Calculated properties

Al2O3/SiO2/(001) Si heterostructure, mean line of the regular Al atoms inside the amorphous Al2O3 in a stack
functional: PBEsol on HSE06 geometries
remark: one small model of the interface; the frozen core made Al's shifts 12% off in test molecules
spread (standard deviation) of initial-state 2p core-level shifts among aluminum atoms: 0.37 eV

amorphous Al2O3 film on amorphous SiO2, mean line of the regular Al atoms inside the amorphous Al2O3 in a stack
functional: PBEsol on HSE06 geometries
remark: one small model of the interface; the frozen core made Al's shifts 12% off in test molecules
spread (standard deviation) of initial-state 2p core-level shifts among aluminum atoms: 0.43 eV

TiN(001)/a-Al2O3/TiN(001) MIM structure with 5.2 added oxygen atoms per nm², mean line of the regular Al atoms 3 to 5.5 Å from the metal in the amorphous Al2O3 in a stack
functional: PBEsol on r²SCAN geometries
remark: one small model of the interface; the stack has a lower, rebuilt form; the frozen core made Al's shifts 12% off in test molecules
spread (standard deviation) of initial-state 2p core-level shifts among aluminum atoms: 0.33 eV